First-principles data

Dicarbonyl(methylcyclopentadienyl)(nitrosyl)molybdenum adsorbed on a full inhibitor layer of aniline (bound by aniline → C6H6N* + ½ H2; 4.5 per nm²) on bare TiN(100) surface (slab cell with a surface area of 1.78 nm²) was studied in rev-vdW-DF2//r2SCAN+rVV10 (remark: not checked against measurements; its electronic state is in doubt), where its molecular adsorption energy (negative if bound) equals -0.43 eV.
Within transition-state theory on r2SCAN+rVV10, the reaction HfCl4 → HfCl3* + Cl* at a full inhibitor layer of trimethoxy(propyl)silane (bound by Si(nPr)(OMe)3 → SiC6H15O3* + ½ H2; 1.9 per nm²) on bare Ru(0001) (1.57 nm² cell, gas at 10 Pa) (remark: not checked against measurements; from a constrained structure, not a true saddle; the inhibitors move aside, over an unknown barrier; the top may be a constrained point on the way into the layer; with estimated vibrations) is found to have a log10 of the reaction probability per collision (250 °C) of -1.8.
The reaction F* + Hf(MeCp)2Me(OMe) → Me* + Hf(MeCp)2F(OMe) (Hf(MeCp)2Me(OMe) = methoxo(methyl)bis(methylcyclopentadienyl)hafnium) on amorphous HfO₂ bearing 6.7 fluorine atoms per square nanometer (slab cell with a surface area of 1.19 nm²) was studied in rev-vdW-DF2//r2SCAN+rVV10 (remark: r2SCAN+rVV10 missed its lab check on barriers; a lower path may exist; one patch of a glass that a learned potential made; the slab has a lower form), where its activation barrier (from the adsorbed state) equals 1.49 eV and its transition-state energy (relative to the separated reactants) equals -0.09 eV.
The reaction Ru(dmpd)* + H2 → RuH(dmpd)* + H* (with that H on an atom that held the fragment) on amorphous Ta₂O₅ with 4.7 OH/nm² after O-H* + Ru(dmpd)2 → O-Ru(dmpd)* + Hdmpd (slab cell with a surface area of 1.27 nm²) was studied in r2SCAN+rVV10 (remark: not checked against measurements; a lower path may exist; an unconfirmed saddle; one patch of a glass that a learned potential made; the adsorbed and transition states count from slightly different forms of the surface; the precursor's own reaction is doubtful; the slab has a lower form), where its activation barrier (from the adsorbed state) equals 1.12 eV.
Within HSE06-D3(BJ)//r2SCAN+rVV10, bis(ethylbenzene)molybdenum adsorbed on amorphous InGaZnO4 with 6.9 OH per nm² (1.16 nm² cell) (remark: not checked against measurements; an electron probably moves on adsorption; one patch of a glass that a learned potential made; the slab has a lower form) is found to have a molecular adsorption energy (negative if bound) of -1.40 eV.
Within rev-vdW-DF2//r2SCAN+rVV10, the reaction C2H5O* → C2H4O + H* at a full inhibitor layer of ethanol (bound by EtOH → C2H5O* + ½ H2; 5.9 per nm²) on pristine Mo(110) (slab cell with a surface area of 1.54 nm²) (remark: r2SCAN+rVV10 missed its lab check on layers' densities and losses; the initial surface has a lower form) is found to have an activation barrier of 0.57 eV, a reaction energy (to the adsorbed products) of -0.14 eV and a reaction energy (to the separated products) of 1.31 eV.
The reaction [C4H9O3P]H* + HfCl4 → [C4H9O3P]HfCl3* + HCl at a full inhibitor layer of butylphosphonic acid (bound by BuPO3H2 + OH* → PC4H10O3* + H2O; 1.4 per nm²), less one molecule per cell, on amorphous WO₃, OH coverage 4.1 nm⁻² (native WOx model) (slab cell with a surface area of 1.46 nm²) was studied in HSE06-D3(BJ)//r2SCAN+rVV10 (remark: not checked against measurements; one patch of a glass that a learned potential made), where its transition-state energy (relative to the separated reactants) equals -0.89 eV, its activation barrier (from the adsorbed state) equals 0.38 eV, its reaction energy (from the separated reactants to the adsorbed products) equals -1.06 eV and its reaction energy (from the separated reactants to the separated products) equals -0.71 eV.
Within rev-vdW-DF2//r2SCAN+rVV10, the reaction Ru(PhEt)(Et-chd) → Ru(Et-chd)* + PhEt* (Ru(PhEt)(Et-chd) = (1-ethyl-1,4-cyclohexadiene)(ethylbenzene)ruthenium) at a full inhibitor layer of 3-hexyne (bound by hexyne → C6H9* + ½ H2; 2.7 per nm²), less one molecule per cell, on pristine Cu(111) (slab cell with a surface area of 1.48 nm²) (remark: not checked against measurements; the inhibitors move aside, over an unknown barrier) is found to have a reaction energy (from the separated reactants to the adsorbed products) of -0.03 eV.
The reaction AlH3(NMe3) → AlH3* + NMe3 (AlH3(NMe3) = trihydrido(trimethylamine)aluminium) at a full inhibitor layer of (dimethylamino)trimethylsilane (bound by SiMe3(NMe2) + H* → SiC3H9* + C2H7N; 2.8 per nm²), less one molecule per cell, on amorphous SiO2 with 4.1 OH per nm² (1.45 nm² cell) was studied in HSE06-D3(BJ)//r2SCAN+rVV10 (remark: not checked against measurements; from a constrained structure, not a true saddle; one patch of a glass that a learned potential made; the products lie above the transition state; the slab has a lower form), where its transition-state energy (relative to the separated reactants) equals -0.17 eV and its shift of the transition-state energy by the inhibitor (inhibited less uninhibited surface, each at its best site) equals 0.22 eV.
Within rev-vdW-DF2//r2SCAN+rVV10, the reaction Hf(NMe2)4 → Hf(NMe2)3* + NMe2* (Hf(NMe2)4 = tetrakis(dimethylamido)hafnium) at a full inhibitor layer of butanethiol (bound by BuSH → C4H9S* + ½ H2; 6.5 per nm²) on bare NiAl(110) surface (slab cell with a surface area of 0.92 nm²) (remark: not checked against measurements; a product has no bond to the surface, and might desorb; a surface atom is drawn up, over an unknown barrier; includes a rearrangement of the surface) is found to have a reaction energy (from the separated reactants to the adsorbed products) of 1.16 eV.
Within r2SCAN+rVV10, methoxo(methyl)bis(methylcyclopentadienyl)hafnium adsorbed on H-passivated 4H-SiC(0001) with one H atom per top-layer Si (slab cell with a surface area of 0.98 nm²) (remark: on the hexagonally stacked one of this polytype's two terraces) is found to have a shortest distance from the molecule's H to the surface's H of 2.17 Å and a net Bader charge of the adsorbed molecule of -0.02 e.
The reaction O-[C3H9Si]* + Ru(EtCp)2 → O-Ru(EtCp)* + [C3H9Si]EtCp (Ru(EtCp)2 = bis(ethylcyclopentadienyl)ruthenium) at a full inhibitor layer of (dimethylamino)trimethylsilane (bound by SiMe3(NMe2) + H* → SiC3H9* + C2H7N; 2.8 per nm²) on wurtzite CoO(0001) with 5.7 bridging OH per nm² (a model of cobalt's native oxide) (1.40 nm² cell, gas at 10 Pa) was studied in transition-state theory on optB88-vdW//r2SCAN+rVV10 (remark: not checked against measurements; from a constrained structure, not a true saddle; the final products' energy is unknown; this method nearly closes the oxide's gap; with estimated vibrations), where its log10 of the net rate per site in s⁻¹, ignoring competing reactions (150 °C) equals -66.2, its log10 of the net rate per site in s⁻¹, ignoring competing reactions (250 °C) equals -53.7 and its log10 of the net rate per site in s⁻¹, ignoring competing reactions (350 °C) equals -45.3.
HfCl4 adsorbed on a full inhibitor layer of aniline (bound by aniline → C6H6N* + H*; 2.7 per nm²), less one molecule per cell, on bare amorphous Al2O3 (1.11 nm² cell) was studied in HSE06-D3(BJ)//r2SCAN+rVV10 (remark: not checked against measurements; one patch of a glass that a learned potential made), where its molecular adsorption energy (negative if bound) equals -2.10 eV.
H2 adsorbed on AlN(0001) terminated by 75% Al-NH₂ and 25% Al-NH₃, following the surface step N-H(s) + MoOCl₄ → N-MoOCl₃(s) + HCl (slab cell with a surface area of 1.00 nm²) was studied in transition-state theory on rev-vdW-DF2//r2SCAN+rVV10 (remark: not checked against measurements; the polar slab has an unscreened field; the precursor's own reaction is doubtful), where its Arrhenius activation energy of molecular desorption (250 °C) equals 0.02 eV.
The reaction Ru(EtCp)2 → C14H17Ru* + H* (by C-H scission; Ru(EtCp)2 = bis(ethylcyclopentadienyl)ruthenium) at a full inhibitor layer of ethanol (bound by EtOH + OH* → C2H5O* + H2O; 3.4 per nm²) on amorphous MoO₃ surface bearing 4.1 OH groups per square nanometer, a model of the native oxide on Mo metal (slab cell with a surface area of 1.46 nm²) was studied in rev-vdW-DF2//r2SCAN+rVV10 (remark: not checked against measurements; its electronic state is in doubt; may be too low, as electrons probably enter the slab's coarsely sampled conduction band; one patch of a glass that a learned potential made; the reference layer relaxed to a lower form), where its reaction energy (from the separated reactants to the adsorbed products) equals -0.58 eV.
H2 adsorbed on amorphous Si3N4 with 4.3 NH2 and 4.3 NH per nm², carrying the product of N-H* + Ru(acac)3 → N-Ru(acac)2* + Hacac (slab cell with a surface area of 2.33 nm²) was studied in transition-state theory on rev-vdW-DF2//r2SCAN+rVV10 (remark: not checked against measurements; one patch of a glass that a learned potential made; the slab has a lower form), where its log10 of the rate constant of molecular desorption in s⁻¹ (150 °C) equals 12.9, its log10 of the rate constant of molecular desorption in s⁻¹ (250 °C) equals 12.9, its log10 of the rate constant of molecular desorption in s⁻¹ (350 °C) equals 12.8 and its log10 of the rate constant of molecular desorption in s⁻¹ (450 °C) equals 12.8.
Within rev-vdW-DF2//r2SCAN+rVV10, H2 adsorbed on disordered RuO2 layer on Ru(0001), with 3.8 OH per nm² (a model of ruthenium's native oxide), carrying the product of O-H* + MoF6 → O-MoF5* + HF (1.57 nm² cell) (remark: not checked against measurements; its electronic state is in doubt; one patch of a glass that a learned potential made; the precursor's own reaction is doubtful) is found to have a molecular adsorption energy (negative if bound) of -0.13 eV.
Within HSE06-D3(BJ)//r2SCAN+rVV10, tetrakis(dimethylamido)hafnium adsorbed on a full inhibitor layer of (dimethylamino)trimethylsilane (bound by SiMe3(NMe2) + H* → SiC3H9* + C2H7N; 3.4 per nm²) on OH/H-terminated Si(100)-(2×1) (one of each per dimer, all OH on the same side of the dimer row) (slab cell with a surface area of 1.18 nm²) (remark: not checked against measurements) is found to have a molecular adsorption energy (negative if bound) of -0.62 eV.
Within rev-vdW-DF2//r2SCAN+rVV10, the reaction SiH3(NiPr2) → SiH2(NiPr2)* + H* (SiH3(NiPr2) = (diisopropylamino)silane) at a full inhibitor layer of aniline (bound by aniline → C6H6N* + ½ H2; 2.7 per nm²), less one molecule per cell, on pristine W(110) (slab cell with a surface area of 1.48 nm²) (remark: not checked against measurements) is found to have a transition-state energy (relative to the separated reactants) of -3.19 eV, an activation barrier (from the adsorbed state) of 0.15 eV and a reaction energy (from the separated reactants to the adsorbed products) of -3.32 eV.
The reaction RuCpEt(CO)2 → Ru(C5H5)Et(CO)* + CO* (RuCpEt(CO)2 = dicarbonyl(cyclopentadienyl)(ethyl)ruthenium) on bare Co(0001) (0.84 nm² cell, gas at 10 Pa) was studied in transition-state theory on optB88-vdW//r2SCAN+rVV10 (remark: r2SCAN+rVV10 missed its lab check on sticking probabilities), where its log10 of the net rate per site in s⁻¹, ignoring competing reactions (150 °C) equals 4.2, its log10 of the net rate per site in s⁻¹, ignoring competing reactions (250 °C) equals 4.2, its log10 of the net rate per site in s⁻¹, ignoring competing reactions (350 °C) equals 4.1 and its log10 of the net rate per site in s⁻¹, ignoring competing reactions (450 °C) equals 3.2.
Within transition-state theory on optB88-vdW//r2SCAN+rVV10 (no better than guessing on published processes), the initial uptake of bis(N,N'-diisopropylacetamidinato)cobalt with no inhibitor on adsorbate-free TiN(100) paired with non-crystalline SiO₂ bearing 4.1 OH per square nanometre (precursor supplied at 10 Pa) (remark: r2SCAN+rVV10 missed its lab check on sticking probabilities; first steps on ideal surfaces, not a film's selectivity; one patch of a glass that a learned potential made; the slab has a lower form; this approach missed its lab check on selectivity; uptake on SiO2 is rough; uptake on TiN(100) may be too high) is found to have a log10 of the uptake rate on TiN(100) over that on SiO2 (150 °C) of 0.0, a log10 of the uptake rate on TiN(100) over that on SiO2 (250 °C) of 0.8 and a log10 of the uptake rate on TiN(100) over that on SiO2 (350 °C) of 2.4.
H2 adsorbed on hydroxylated monoclinic ZrO2(-111), with 4.5 bridging OH per nm², carrying the product of O-H* + RuCpEt(CO)2 → O-RuEt(CO)2* + CpH (slab cell with a surface area of 1.33 nm²) was studied in transition-state theory on r2SCAN+rVV10 (remark: not checked against measurements; the reference surface relaxed to a lower form), where its log10 of the prefactor of molecular desorption in s⁻¹ (250 °C) equals 12.6, its log10 of the rate constant of molecular desorption in s⁻¹ (150 °C) equals 12.7, its log10 of the rate constant of molecular desorption in s⁻¹ (250 °C) equals 12.7, its log10 of the rate constant of molecular desorption in s⁻¹ (350 °C) equals 12.6 and its log10 of the rate constant of molecular desorption in s⁻¹ (450 °C) equals 12.6.
Within transition-state theory on HSE06-D3(BJ)//r2SCAN+rVV10, the reaction O-[C3H9Si]* + TiCl4 → O-TiCl3* + [C3H9Si]Cl at a full inhibitor layer of (dimethylamino)trimethylsilane (bound by SiMe3(NMe2) + H* → SiC3H9* + C2H7N; 3.4 per nm²), less one molecule per cell, on amorphous TiO₂ surface with an OH density of 4.1 nm⁻² (surface cell area 1.46 nm², p = 10 Pa) (remark: not checked against measurements; one patch of a glass that a learned potential made; with estimated vibrations) is found to have a log10 of the rate constant of the reaction from the adsorbed state in s⁻¹ (250 °C) of 0.4.
The reaction C4H9S* → C4H8 + SH* at a full inhibitor layer of butanethiol (bound by BuSH + OH* → C4H9S* + H2O; 5.5 per nm²) on OH-terminated wurtzite ZnO(0001) with a bridging hydroxyl density of 5.6 nm⁻² (slab cell with a surface area of 1.44 nm²) was studied in transition-state theory on r2SCAN+rVV10 (remark: this method missed its lab check on layers' densities and losses; the polar slab has an unscreened field), where its log10 of the net rate per site in s⁻¹, ignoring competing reactions (150 °C) equals -17.6, its log10 of the net rate per site in s⁻¹, ignoring competing reactions (250 °C) equals -11.6, its log10 of the net rate per site in s⁻¹, ignoring competing reactions (350 °C) equals -7.4 and its log10 of the net rate per site in s⁻¹, ignoring competing reactions (450 °C) equals -4.4.
The reaction butanal → C4H7O* + H* (by C-H scission, on the surface's metal atoms) on bare cubic-phase TaN(100) with a distortion (surface cell area 1.54 nm², p = 10 Pa) was studied in transition-state theory on r2SCAN+rVV10 (remark: this method missed its lab check on sticking probabilities; a bond of the adsorbed molecule is much longer than in the gas; a lower path may exist; a structure isn't fully relaxed; its electronic state is in doubt; the ideal slab's distortion is peculiar to this cell; with estimated vibrations), where its Arrhenius activation energy of the reaction from the adsorbed state (250 °C) equals 1.27 eV, its log10 of the prefactor of the reaction from the adsorbed state in s⁻¹ (250 °C) equals 14.4 and its log10 of the rate constant of the reaction from the adsorbed state in s⁻¹ (250 °C) equals 2.2.
Si2H6 adsorbed on clean Ge(100)-p(2×2) with buckled dimers (surface cell area 1.28 nm², p = 10 Pa) was studied in transition-state theory on optB88-vdW//r2SCAN+rVV10 (remark: not checked against measurements), where its log10 of the equilibrium fractional coverage by the intact molecule, ignoring reactions (250 °C) equals -6.6.
Within transition-state theory on r2SCAN+rVV10 (no better than guessing on published processes), the initial uptake of bis(ethylcyclopentadienyl)ruthenium with no inhibitor on bare NiAl(110) versus methylated amorphous SiO2 (a model of SiOCH), with 2.8 Si-CH3 and 1.4 OH per nm² (precursor supplied at 10 Pa) (remark: this method missed its lab check on sticking probabilities; first steps on ideal surfaces, not a film's selectivity; one patch of a glass that a learned potential made; the slab may have a lower form; this approach missed its lab check on selectivity; uptake on NiAl(110) may be too high; uptake on SiOCH may be too high) is found to have a log10 of the uptake rate on NiAl(110) over that on SiOCH (250 °C) of 16.5 and a log10 of the uptake rate on NiAl(110) over that on SiOCH (350 °C) of 13.2.
The reaction Ge-H* + Ru(EtCp)2 → Ge-Ru(EtCp)* + EtCpH (Ru(EtCp)2 = bis(ethylcyclopentadienyl)ruthenium) at a full inhibitor layer of (dimethylamino)trimethylsilane (bound by SiMe3(NMe2) + H* → SiC3H9* + C2H7N; 3.3 per nm²), less one molecule per cell, on Si₀.₅Ge₀.₅(100) terminated with OH on the Si atom and H on the Ge atom of every dimer, on alternate sides of the row (slab cell with a surface area of 1.22 nm²) was studied in optB88-vdW//r2SCAN+rVV10 (remark: not checked against measurements; one random arrangement of the alloy), where its reaction energy (from the separated reactants to the adsorbed products) equals 0.82 eV.